Simulation summary

compound & space group & system & theory & result \\
\hline
Zr$_{2}$Ta$_{2}$Rh & I4/mmm, tetragonal & - & r2SCAN+D3(BJ) & density of states within about 0.2 eV of the Fermi energy 0.952 states/eV per atom \\
FePd$_{3}$Cu & Cmcm, orthorhombic & - & HISS & density of states within about 0.2 eV of the Fermi energy 0.238 states/eV per atom; spin polarisation near the Fermi level -22.88 %; highest spin magnetic moment among all atomic sites 3.631 μ_B \\
BaRhIrSn$_{2}$ & I-4m2, tetragonal & (100) facet, film 8.9 angstroms in thickness & LDA & density of states within about 0.2 eV of the Fermi energy 0.521 states/eV per atom \\
Zr$_{3}$Au & P4/mmm, tetragonal & (110) facet, film 4.5 angstroms in thickness & r2SCAN+SOC & density of states within about 0.2 eV of the Fermi energy 1.188 states/eV per atom \\